When rock-salt SrO with 8 Ba for Sr in 16 formula units (one quasi-random cell, stress-free, space group P1, pseudocubic axes a ≤ b ≤ c) is calculated with DFT-PBEsol (remark: not checked against measurements), the lattice constant a is 5.316 Å, the lattice constant b is 5.317 Å, the lattice constant c is 5.317 Å, the volume per formula unit is 37.57 Å³ and the largest deviation of a cell angle from 90° is 0.2 degrees.
When SiCl3CH2CHCH2 on the Ni/Si-terminated NiSi(010) surface (b < a < c setting) is calculated with detailed balance with unit sticking on rev-vdW-DF2 (remark: this method missed its lab check on binding energies), the log10 of the desorption rate constant in s⁻¹ (200 °C) is -2.2, the log10 of the desorption rate constant in s⁻¹ (300 °C) is 1.6 and the log10 of the desorption rate constant in s⁻¹ (400 °C) is 4.2.
When interstitial W in a-SiN:H with 20 at.% H (q = +1, average of the lowest-energy sites of the cells) is calculated with DFT-r2SCAN (remark: this method missed its lab check; the glass is a bond-switching model), the distance from W to its nearest atom is 1.73 Å.
When a complex of hydrogen with silicon-site phosphorus close to where HfSiO4 meets (001)-oriented Si (in the silicon, 3.2 Å away from interface 1 with HfSiO4, top (001) face) is calculated with DFT-HSE06 (remark: one site in one model; a metastable level; its depth differs with its charge; this method missed its lab check), the transition level above valence band of Si (+1/0) is 0.13 eV.
We ran HSE06 on r²SCAN geometries on an O atom (bonded to 1 In, 1 Ga and 1 Zn; 3.66 Å from the defect) at interstitial H (charge +1; as a hydroxyl; nearest metals Zn at 2.4 Å, Zn at 2.4 Å, In at 2.5 Å, In at 2.6 Å and Ga at 2.7 Å) in amorphous multicomponent oxide with In, Ga and Zn cations in a mole ratio of 2:1:2 (remark: such values missed their lab check; a learned potential made the glass) and found that its quadrupole coupling C_Q of ¹⁷O is 4.87 MHz.
When Ta–O bond cleavage in TaO(OH)2-OTaO(OH)2 (a cluster model of Ta2O5) by HF2⁻ in aqueous solution (extra explicit waters: 2, etchant: 1 M, path: new group binds to the metal first) is calculated with PBE0-D3(BJ)/SMD//B3LYP-D4 (remark: this method missed its lab check; includes the metal's uptake of water; the metal may hold too few waters; forms with a further bridge, which can be much lower, were left out), the Gibbs energy of the reactant complex relative to the separated reactants (25 °C) is -34.5 kJ/mol, the Gibbs energy of the first intermediate relative to the separated reactants (with the bond whole and a new group other than water on the metal, 25 °C) is -81.6 kJ/mol, the Gibbs energy of the second transition state relative to the separated reactants (Ta-F forms, 25 °C) is -71.4 kJ/mol, the Gibbs energy of the second intermediate relative to the separated reactants (with the bond whole and a new group other than water on the metal, 25 °C) is -121.7 kJ/mol, the Gibbs energy of the third transition state relative to the separated reactants (Ta-O breaks, 25 °C) is -57.9 kJ/mol and the Gibbs energy of the product complex relative to the separated reactants (25 °C) is -83.9 kJ/mol.
We ran r²SCAN+rVV10 with PBEsol's Born charges and ε∞ on BaO:Ca (rock salt, 2 Ca_Ba in 16 f.u.) (one quasi-random cell, stress-free, space group Fmmm, pseudocubic axes a ≤ b ≤ c, single domain at 0 K and fixed strain) (remark: this method missed its lab check; a very soft mode makes the permittivity uncertain along one axis; functionals disagree on whether it's polar; its symmetry isn't settled) and found that its lower bound on the mean static permittivity is 210, its static permittivity along a is 456, its lower bound on the static permittivity along b is 210 and its lower bound on the static permittivity along c is 210.
We ran rev-vdW-DF2//r²SCAN+rVV10 on H2O2 adsorbed on hydroxylated monoclinic HfO2(001), with 7.6 bridging OH per nm² (coverage 0.95 per nm², intact) (remark: not checked against measurements) and found that its adsorption energy (negative if bound) is -1.11 eV.